Within r2SCAN+rVV10 with HSE06 band edges, a vacancy on the Mg sublattice in CdMgTe₄Zn₂ [I4̄2m] (in the growth that favours it most) (remark: further charges may be stable) is found to have a formation energy at the VBM for charge state +3 of 1.77 eV, a formation energy at the VBM for charge state +2 of 1.75 eV, a formation energy at the VBM for charge state 0 of 1.90 eV, a formation energy at the VBM for charge state -1 of 2.24 eV and a formation energy at the VBM for charge state -2 of 3.08 eV. A H interstitial in C₃KN₃O₄ [C2/m] was studied in HSE06, where its E(0/+1) - E_VBM equals 0.68 eV and its E_CBM - E(0/+1) equals 0.92 eV. Within r2SCAN with HSE06 band edges, interstitial Li in LiO₂Pr [P2₁/c] (in the growth that favours it most) (remark: further charges may be stable) is found to have a defect formation energy at mid-gap of -0.75 eV. Within r2SCAN+rVV10 with HSE06 band edges, a substitutional Nb impurity at the Zr site in In₃Sc₃Se₈Zr [R3̄m] (remark: further charges may be stable) is found to have a no. of unpaired electrons for defect charge -1 of 2 and a no. of unpaired electrons for defect charge -2 of 3. Within DD-RSH-CAM, a substitutional In impurity at the Cd site in ordered Cd₀.₅Zn₀.₅Te [Cm] (site 2a at 0 0 0) is found to have an E(−1/+1) - E_VBM of 1.96 eV and an E_CBM - E(−1/+1) of 0.33 eV. Within r2SCAN+U, the (0001) face of Ba₃MnO₉Sn₂ [P3̄m1] (BaO₃ termination above Mn, from the bulk band edges) is found to have a VBM depth below vacuum of 5.09 eV. The (001) surface of Zr2Ni2GaBi [I-42d] (ending in half a plane of Ni over Zr) was studied in r2SCAN, where its E_vac − EF equals 3.76 eV. A substitutional Co impurity at the W site in La₆O₁₂W [R3̄] was studied in r2SCAN with HSE06 band edges (remark: further charges may be stable), where its E(−3/−2) - E_VBM equals 2.21 eV, its E_CBM - E(−3/−2) equals 2.36 eV, its E(−4/−3) - E_VBM equals 3.16 eV and its E_CBM - E(−4/−3) equals 1.41 eV.